Calculated properties

rigid-ion Morse (force field) predicts that a (0 0 1)-oriented surface of scrutinyite-type SnO₂ (13.1 Å film) has a surface energy σ of 2.03 J m⁻².